formula  case  theory  remark  core-level Co 2p3/2 binding-energy shift (relative to Co bonded to 7 C in gaseous CoCp(CO)2, after adding the adsorbate-free surface's work function) [eV]
clean Co(0001)  Co atom (bonded to 2 C, and to 4 Co of the surface) of intact adsorbed CoCp2, adsorbed at an areal density of 1.19/nm²  RPBE ΔSCF on r2SCAN+rVV10 geometries  not checked against measurements; partly dissociated, with a bond stretched by over 18%; at best metastable, as a reacted form is lower; about the mean of a spin-split line; less sure for a transition metal in a compound  -3.89